Computed values

r²SCAN gives Be2MgH6 (No. 4) (remark: the crystal is unstable) a H2 release energy of 0.23 eV per molecule.
r²SCAN predicts that AlY3H4 (No. 123) has a H2 release energy of 2.34 eV per molecule and a first-stage gravimetric H2 release capacity of 0.34 %.
r²SCAN gives double perovskite AlNaK2H6 a H2 release energy of 1.10 eV per molecule and a first-stage gravimetric H2 release capacity of 2.75 %.
r²SCAN gives ScIrH3 (P-3m1) (remark: the crystal is unstable) a H2 release energy of 0.17 eV per molecule.
r²SCAN gives RhLaH3 (No. 221) a H2 release energy of 0.92 eV per molecule and a first-stage gravimetric H2 release capacity of 0.72 %.
r²SCAN gives PtCaH6 (No. 186) a H2 release energy of 0.28 eV per molecule and a first-stage gravimetric H2 release capacity of 0.84 %.